At the Boltzmann equation in r2SCAN, with Sr's mass set to 40.1 level, ordered Sr0.5Ca0.5P [P-62m, no. 189] (temperature: 300, grain: 20, mass of: Sr, mass: 40.1) shows a mean lattice thermal conductivity in grains of 20 nm at 300 K by the Boltzmann equation in r2SCAN, with one element's mass changed of 2.22 W/(m K). According to HSE06, ordered Mg0.5Cd0.5O [R-3m, no. 166] has a calculated band gap of 2.93 eV. According to r2SCAN+U, AlCrO3 [R-3, no. 148] has a shear modulus of 141 GPa and a Young's modulus of 355 GPa. At the r2SCAN level, a (110)-oriented L12 ScGa3 surface shows a surface energy of 1.07 J/m2. According to r2SCAN, 2H-AuAlO2 [P63/mmc] has a lattice thermal conductivity along a at 300 K by the Boltzmann equation in r2SCAN of 39.84 W/(m K), a lattice thermal conductivity along b at 300 K by the Boltzmann equation in r2SCAN of 39.84 W/(m K), a lattice thermal conductivity along c at 300 K by the Boltzmann equation in r2SCAN of 35.78 W/(m K), a free path beyond which half of the heat is carried at 300 K by the Boltzmann equation in r2SCAN of 46.5 nm, a mean lattice thermal conductivity with one isotope of each element at 300 K by the Boltzmann equation in r2SCAN of 38.53 W/(m K) and a share of the heat-carrying phonons' scattering that is by four-phonon collisions at 300 K by the Boltzmann equation in r2SCAN of 11.3 %. At the r2SCAN level, Ba2OTe [P4/nmm, no. 129] shows an electronic permittivity by r2SCAN of 4.98. According to r2SCAN, MgTiNi [P4/nmm, no. 129] has a formation energy of -0.23 eV/atom. At the Meep, on r2SCAN level, ScHf3Si4 [Pm, no. 6] shows a wire-grid extinction ratio at 248 nm of 33.9 dB and a wire-grid transmittance at 248 nm of 45 %. According to HSE06, CaMg(AsO4)(OH) [P212121, no. 19] (temperature: 300) has a lattice thermal conductivity along c at 300 K by the Boltzmann equation in HSE06 of 2.82 W/(m K). According to Boltzmann equation in r2SCAN+rVV10, Tl2MgSnTe4 [I-42m, no. 121] has a share of the lattice thermal conductivity that is tunnelling between modes at 300 K by the Boltzmann equation in r2SCAN of 19.11 %, a ratio of the lattice thermal conductivity in r2SCAN with dispersion forces at 300 K in the best direction to that in the worst of 2.07, a lattice thermal conductivity in r2SCAN with dispersion forces at 300 K in the worst direction of 0.28 W/(m K), a mean width of the phonons, as a share of their frequency, in r2SCAN with dispersion forces at 300 K of 7.0 % and a mean lattice thermal conductivity at 300 K by the Boltzmann equation in r2SCAN of 0.37 W/(m K). According to r2SCAN, ScZrTcRu [F-43m, no. 216] has a bulk modulus of 165 GPa. At the HSE06 level, Ga2Se5 [C2/m] shows a calculated least direct gap of 2.25 eV. According to HSE06, In2V2O7 [C2/m, no. 12] has a calculated band gap of 1.28 eV. According to r2SCAN+U, Ag2CuRuO4 [P2/m, no. 10] has a net magnetic moment of 0.00 μB/atom. According to r2SCAN+U, a (10-1)-oriented Ca2NiTeO6 surface [P21/c, no. 14] has a surface energy of 1.36 J/m2. According to r2SCAN, a (211)-oriented Nb3Al2N surface [P4132, no. 213] has a surface energy of 2.30 J/m2.